RPBE predicts that the (112̄0) surface of C1 Mo1 Ti1 (space group P3m1) (7.5 Å film) has an average DOS within approximately ±0.2 eV of the Fermi level of 0.775 states/eV per atom.
PBE+D3(BJ) gives a 2D slab of ordered W₀.₅Mo₀.₅SSe (space group Cm) (1 layer) an enthalpy of formation of -0.7 eV atom⁻¹.